K(NH3)2NH2 (C2221), (010) surface, ending in 2 H over 2 N, from the bulk band edges / r²SCAN+rVV10 / ionization potential 3.44 eV
Gd2GeO5 (No. 62), (100) slab, Ge termination above O, a half layer of O, a half layer of O and Gd, from the bulk band edges / r²SCAN / ionization potential 6.16 eV
CoZrF6 (cobalt hexafluorozirconate) (No. 166), (01-12) slab, a half layer of F termination above CoZrF4, from the bulk band edges / r²SCAN+U / ionization potential 8.04 eV
Y3CuSnS7 (No. 173), (11-20) slab, Y termination above Y and 2 S, from the bulk band edges / r²SCAN / ionization potential 4.35 eV
orthorhombic yttrium tungstate (No. 60), (011) slab, 2 O (out of 3 O) termination above W (out of WO), O (out of WO), O, O, O, O, O (out of 3 O), O, Y2W2, 6 O, Y2W2, O, 3 O, O, O, O, O, WO, WO, O, O, O, O, 3 O and O, from the bulk band edges / r²SCAN / ionization potential 8.59 eV
CuHPO4 (copper hydrogen phosphate) (No. 148), (02-21) slab, O (out of CuO) termination above H, 3 O, P, Cu (out of CuO), O, O, HPO, CuO, Cu, HPO, O, 2 O, 2 O, O, HPO, Cu, CuO, HPO, O, O and CuO, from the bulk band edges / HSE06 / ionization potential 8.75 eV
Li8PtO6 (No. 148), (0001) slab, 3 Li termination above 3 O, from the bulk band edges / HSE06 / ionization potential 4.04 eV
LaY3S6 (P21/m), (100) surface, ending in S over Y and S, from the bulk band edges / r²SCAN / ionization potential 5.31 eV